DFT results

crystal	symmetry	case	functional	remark	result
β-Si3N4(0001) (NH2: 6.0 nm⁻², NH: 6.0 nm⁻²)	-	band of the Si-N stretch of NH2 bonded to Hf and Si (the lower in wavenumber of 2 such; 2 modes per cell) at the reacting site before the step N-HfCl2(NH2)* + NH3 → N-HfCl(NH2)2* + HCl (earlier: HfCl4 binds at N-H and loses Cl as HCl, then NH3 replaces the grafted group's Cl with NH2, releasing HCl), cell area 1.5 nm²	GGA-PBEsol	such values missed their lab check in r2SCAN+rVV10; less sure, as it couples to atoms that were held	intensity-weighted harmonic frequency ΣI_iω_i/ΣI_i 758 cm^-1
cubic InP	F-43m, No. 216	H-H pair (H_{i}–H_{i}), charge 0, D2d symmetry, atom: the other of the defect's two H, with 1 H as neighbours	r²SCAN	-	largest wavenumber from the one-atom partial Hessian (rest of the lattice frozen) 2969 cm^-1; middle principal Einstein frequency of the atom with the rest of the lattice held fixed 655 cm^-1; ν̃_E (softest axis, all other atoms fixed) 269 cm^-1
rutile GeO2	P42/mnm, No. 136	Tc-for-Ge substitution, charge +2, spin 1/2, about D2h symmetry, nucleus: Tc with 6 O at 1.88 Å, part of the defect and with the most spin	PBEsol on HSE06 geometries	transition-metal guests' couplings missed their lab check; the orbital term is left out, and may be large	⁹⁹Tc Fermi-contact hyperfine constant -122 MHz; ⁹⁹Tc dipolar hyperfine constant b (A∥ = a + 2b) -124 MHz
Pca21 HfO2 with Se replacing 3.12% of the anions	-	Hf32O62Se2 cell at its equilibrium lattice parameters	GGA-PBEsol	not checked against measurements	one third of the trace of the optical dielectric tensor 5.47
amorphous In-Ga-Zn-O (In:Ga:Zn = 2:1:3)	-	O atom (bonded to 2 In and 2 Zn; 3.30 Å from the defect) at an O vacancy holding one H (charge -1; as H on metal; the missing O was bonded to 1 In and 3 Zn; nearest metals In at 1.6 Å, Zn at 2.0 Å, Zn at 2.0 Å, Zn at 2.2 Å and Zn at 3.1 Å)	HSE06 on r2SCAN geometries	such values missed their lab check; a learned potential made the glass; it may ionize in a larger cell; metals trap two of the electrons, and in HSE06 such forms are almost never as stable as charge +1; the sign means little, as η is near 1	nuclear quadrupole coupling constant C_Q of ¹⁷O -2.57 MHz
bare AlN(10-10) facet	-	reaction MeOH → OMe* + H* (dissociative adsorption), 0.93 nm² surface cell	HSE06-D3(BJ)//r2SCAN+rVV10	not checked against measurements	pre-reaction adsorption energy, negative when bound -1.60 eV; reaction energy from separated reactants to product -3.11 eV
Al(N(CH3)2)Cp adsorbed on Al/Cu-terminated θ-CuAl2(101)	-	-	rev-vdW-DF2	-	max. Al-C bond length (adsorbate) 2.16 Å
InGaZnO4 in the amorphous state	-	interstitial H (charge 0; as H on metal; nearest metals Zn at 2.0 Å, Ga at 2.5 Å, Zn at 2.6 Å, Ga at 2.8 Å and Ga at 3.2 Å)	HSE06	not checked against measurements; a learned potential made the glass; the structure isn't a minimum in HSE06	negative-U indicator E(q) − [E(q+1) + E(q−1)]/2, positive if this form is never stable, counting only the hydride at -1 2.28 eV